Calculated properties

Crystal; System; Functional; Remark; Result
Ga-Zn-O in the amorphous phase (Ga:Zn at. ratio 5:1); "O atom (bonded to 3 Ga; 3.29 Å from the defect) at an O vacancy holding one H (charge +1; as H on metal; the missing O was bonded to 3 Ga; nearest metals Ga at 1.8 Å, Ga at 2.1 Å, Ga at 2.9 Å, Ga at 3.1 Å and Ga at 3.7 Å)"; r2SCAN; "such values missed their lab check; a learned potential made the glass; includes a lasting rearrangement of the glass"; "oxygen-17 quadrupolar coupling C_Q 6.19 MHz; EFG tensor asymmetry 0.28"
reaction Si3H8* → SiH3SiH2* + SiH3* on Co/Si-terminated CoSi(100) precovered with 3.2 Me-amd per nm²; 1.56 nm² cell, Me-amd: N,N'-dimethylacetamidinate; optB88-vdW//rev-vdW-DF2; "the same calculation in rev-vdW-DF2 missed its lab check on clean surfaces' barriers; it may split as it lands; the layer has a lower arrangement that the search missed; the barrier may be far too high, as the path may not begin at the reactant's lowest pose; the barrier may be too low, as DFT didn't follow the whole path"; E_TS − E_IS, with the adsorbed reactant as initial state 2.19 eV
Ga-Zn-O in the amorphous phase (Ga:Zn at. ratio 1:5); "Zn atom (bonded to 4 O; 3.20 Å from the defect) at an O vacancy holding one H (charge -1; as H on metal; the missing O was bonded to 5 Zn; nearest metals Zn at 2.0 Å, Zn at 2.0 Å, Zn at 2.2 Å, Zn at 2.4 Å and Zn at 2.5 Å)"; r2SCAN; "such values missed their lab check; a learned potential made the glass; it may ionize in a larger cell; metals trap two of the electrons, and in HSE06 such forms are almost never as stable as charge +1"; "⁶⁷Zn quadrupole coupling constant (C_Q) -16.7 MHz; EFG tensor asymmetry 0.41"
a-In–Ga–Zn–O with cation ratio In:Ga:Zn = 1:4:1; "Ga atom (bonded to 4 O; 3.37 Å from the defect) at an O vacancy (charge +2; the missing O was bonded to 2 Ga and 1 Zn; nearest metals Ga at 1.9 Å, Zn at 2.1 Å, Ga at 2.6 Å, Ga at 3.4 Å and Ga at 3.4 Å)"; r2SCAN; "such values missed their lab check; a learned potential made the glass; includes a lasting rearrangement of the glass; the sign means little, as η is near 1"; "quadrupole interaction constant C_Q of the ⁷¹Ga nucleus 10.0 MHz; EFG tensor asymmetry 0.91"